{"formula": "interstitial O near the polar-face SiO2/4H-SiC interfaces, model 3", "case": "1.0 Å into the amorphous SiO2 from interface 1, the Si face, (0001), of 4H-SiC against SiO2, bonded to 2 Si at charge 0, bonded to 2 Si at charge -2, Fermi level at the VBM of 4H-SiC, against O2 molecules", "xc": "HISS", "remark": "one site in one model; the defect moves or rebonds away from this site; not checked against measurements", "E_f (q = 0) [eV]": -3.86, "E_f (q = -2) [eV]": 4.30}
{"formula": "CC(O)O on Ir(100)", "xc": "optB88-vdW//rev-vdW-DF2", "remark": "the same calculation in rev-vdW-DF2 missed its lab check", "ΔE_f (vs. CH4(g), H2O(g), H2(g)) [eV]": 3.05}
{"formula": "cyclo-CH2CH2CHCHCH/Ti5Si3(0001) (Si/Ti termination)", "xc": "optB88-vdW//rev-vdW-DF2", "remark": "the same calculation in rev-vdW-DF2 missed its lab check; the program warned about an electronic state", "formation energy referenced to gas-phase CH4 and H2 [eV]": 3.41}
{"formula": "further H atom added to Ru(0001) with an existing H coverage of 9.8 atoms nm⁻²", "case": "periodic surface cell of 1.02 square nanometres", "xc": "rev-vdW-DF2", "remark": "this method missed its lab check on clean surfaces", "energy of formation from H2(g) [eV]": -0.53, "shift in adsorption energy vs. the clean surface (positive if weaker) [eV]": 0.09}
{"formula": "cyclo-CH(O)CHCHCHCHCH adsorbed on W(110)", "xc": "r2SCAN+rVV10//rev-vdW-DF2", "remark": "the same calculation in rev-vdW-DF2 missed its lab check", "ΔE_f (vs. H2O(g), CH4(g), H2(g)) [eV]": 4.29}
{"formula": "N_O near the a-Al2O3/a-In3GaZn2O8 interface", "case": "0.1 Å into the amorphous In3GaZn2O8 from interface 1, at a site bonded to 1 Al + 1 Ga + 1 In, Fermi level at the VBM of amorphous In3GaZn2O8, against N2 molecules and O2 molecules", "xc": "r2SCAN meta-GGA", "remark": "one site in one model; not converged with the cell's size; not checked against measurements", "E_f (q = +1) [eV]": 4.21}
{"formula": "Si vacancy near the interface of a HfO2/SiO2 stack on Si(001)", "case": "depth 7.2 Å into Si measured from interface 1, the upper Si(001) face facing SiO2, site bonded to 4 Si, Fermi energy at the Si VBM, μ_Si referenced to Si", "xc": "HISS", "remark": "one site in one model; not checked against measurements", "E_f (q = -2) [eV]": 6.80}
{"formula": "F-doped amorphous Ga-Zn-O (one F_O, Ga:Zn = 2:1)", "case": "O site originally coordinated by two Ga (1.80, 1.84 Å) and one Zn (2.13 Å), Fermi level at the CBM, referenced to ½F2 and ½O2", "xc": "HSE06 (relaxed in HSE06)", "remark": "a learned potential made the glass; not checked against measurements; one site in one model", "E_f (q = +1) [eV]": -0.40}